Computed values

- Se5Te [C2]: r2SCAN meta-GGA calculated minimum vertical band gap 0.562 eV
- GeTiO4 [Cmmm]: DFT (PBE) density 5.022 g/cc, mean nearest-neighbor separation 1.924 Å, unit-cell edge length a 6.458 Å, length of lattice vector b 6.488 Å, c-axis lattice parameter 2.911 Å, ⟨dNN⟩ (Ge site, 6-fold coordination) 1.920 Å